| Formula | Symmetry | Theory | ΔE_f [eV/atom] |
|---|---|---|---|
| Co2RhSb3 | Pmn2_1, No. 31 | r²SCAN+rVV10 | -0.2 |
| Cu15O12(AsO4)2 | P-1, No. 2 | HSEsol | -0.8 |
| Ti2Mn2FeSb | P-3m1, No. 164 | DFT-r2SCAN | -0.2 |
| Nb3NiSi2 | Cmcm, No. 63 | DFT-r2SCAN | -0.6 |
| NbTeF2 | Immm, No. 71 | r²SCAN+rVV10 | -2.2 |
| Mo2NiB2 | P4/mbm | DFT-r2SCAN | -0.4 |
| MgTi2Au | F-43m, No. 216 | DFT-r2SCAN | -0.3 |
| Cu2GeO5 | Pm, No. 6 | DFT-r2SCAN | -1.0 |